At the r2SCAN+rVV10 level, the reaction Hf-O + H2 → Hf-H + H-O of one molecule with one Hf-O bond in a-Hf$_{2}$Si$_{2}$O$_{5}$N$_{2}$ (at one 2.17 Å bond picked as typical, with the attacked Hf bonded to 6 O and 1 N, and the leaving O to 1 Si and 2 Hf at angles of 98° and 121° to the bond, before the molecule comes) (remark: a learned potential made the glass) shows a Bader atomic charge Q of the attacked hafnium centre of 2.58 e and a q$_{Bader}$(leaving O) of -1.52 e.